Zr3Fe4Si4 (zirconium iron silicide) [Immm], element: Fe, temperature: 1400, vacancies: 2 | PET-OMat, by classical dynamics (remark: an upper limit) | log10 Fe self-diffusivity (or upper limit) in MD simulations with a universal machine-learned force field at T = 1400 K and 2% Fe-site vacancy concentration: -8.06 cm²/s
TaV2C (tantalum vanadium carbide) [Cm] | DFT-r2SCAN | max. atomic moment: 0.89 μ_B | magnetic polarization J: 0.00 T | abs((N_↑ − N_↓)/(N_↑ + N_↓)) at E_F: 0.00 % | energetic preference for ferromagnetism over the lowest-lying alternative ordering: -5 meV per magnetic atom
zinc-blende GaSb | HSE06 with spin-orbit coupling | calculated electronic band gap: 0.6 eV; vs experimental value: band gap = 0.7 eV (ZnS type, 298 K)
Mn-Fe-Ga compound MnFeGa [Pnma], (210) surface | RPBE (remark: on (210), next to Fe, Ga and Mn) | activation barrier E_a for dissociating gaseous N2 on the surface, calculated with the RPBE functional: 1.53 eV | final-state energy E_FS for N2 dissociation (adjacent fragments, RPBE): -0.02 eV | N2 dissociation TS energy (RPBE): 1.527 eV